Y2GaSi2 (P4/mbm), neutral H interstitial, 30-atom cell by DFT (PBEsol) → DOS within ~0.4 eV of E$_{F}$ 0.366 states/eV per atom
ordered In$_{0.5}$Al$_{0.5}$P$_{0.75}$Sb$_{0.25}$ (Cm) by optPBE-vdW → DOS within ~0.4 eV of E$_{F}$ 0.092 states/eV per atom
CaMg$_{3}$Cu$_{3}$ (P6$_{3}$/m) by SevenNet-0 (machine-learned potential) → formation enthalpy -0.06 eV atom⁻¹
KIn2ClBr2 (I4/mmm) by optB86b-vdW → harmonic mean of the directional hole effective masses 0.328 mₑ
Sc$_{4}$Ge$_{2}$O (100) surface (I4/mmm), film thickness 6.2 Å by r2SCAN+rVV10 → surface energy σ 1.50 J/m²
Zr4Al (I4/m) by DFT (LDA) (remark: doubtful: it includes the strain energy of another functional's geometry) → formation enthalpy -0.17 eV atom⁻¹
ordered Hf$_{0.5}$Ti$_{0.5}$Ir$_{2}$Zn (P4/mmm), Zr incorporated on the Ti sublattice (Zr$_\text{Ti}$), sublattice concentration 1/4 by r2SCAN+rVV10 (remark: doubtful: the average over energy may be far from the value at the Fermi level itself, and can even change the other way) → DOS within ~0.4 eV of E$_{F}$ 0.168 states/eV per atom
Mg2SnSiN4 (P2221), P substituting for N (next to 2 Si), 12.5% P by LAK → calculated largest spacing between adjacent energy levels near the Fermi level 1.495 eV, calculated gap between the highest occupied and lowest unoccupied levels 1.495 eV
ordered CuAlS$_{0.5}$Te$_{1.5}$ (C2) by hybrid DFT (HSE06) → calculated largest spacing between adjacent energy levels near the Fermi level 2.058 eV, calculated gap between the highest occupied and lowest unoccupied levels 2.058 eV
ordered Zr$_{0.75}$Ti$_{0.25}$Te$_{2}$ (R$\bar{3}$m) by r2SCAN+D3(BJ) → cell volume per atom 31.0 Å3/atom
AlP$_{3}$ (0001) surface (R$\bar{3}$m), film thickness 9.1 Å by r2SCAN+rVV10 → calculated smallest valence-to-conduction band gap at the same k-point 0.849 eV
ordered Ta$_{0.75}$Nb$_{0.25}$P (Imm2), neutral P vacancy (V$_\text{P}$) (next to 1 Nb and 5 Ta), simulation box of 32 atoms by DFT (r2SCAN) → DOS within ~0.4 eV of E$_{F}$ 0.268 states/eV per atom
La$_{3}$PS$_{2}$ (C2/m) by DFT (r2SCAN) → mass per unit volume 5.390 g/cc, mean NN distance 2.954 Å, lattice parameter along the a axis 7.281 Å, b 12.62 Å, unit-cell parameter c 7.284 Å, β (conventional cell) 109.5 deg
ordered Mg$_{0.25}$Zn$_{0.5}$Hg$_{0.25}$S$_{0.25}$Te$_{0.75}$ (Amm2) by DFT (r2SCAN) → harmonic mean of the directional hole effective masses 0.192 mₑ, G$_{H}$ 18.79 GPa, Young's modulus E in the Hill approximation 49.75 GPa, max. Γ phonon freq. (computed cell) 304.3 cm-1, excess enthalpy over a mechanical mixture of Amm2 MgZn$_{3}$STe$_{3}$ and Amm2 MgHg$_{3}$STe$_{3}$ -14.53 meV per atom, ν$_{H}$ 0.324
Mg$_{3}$Se$_{2}$Te (010) surface (Cc), film thickness 19.4 Å by DFT (r2SCAN) → CBM depth below vacuum 3.23 eV
NbNi$_{2}$Te$_{2}$Se (P2$_{1}$/m) by HSE03+SOC → DOS within ~0.4 eV of E$_{F}$ 0.346 states/eV per atom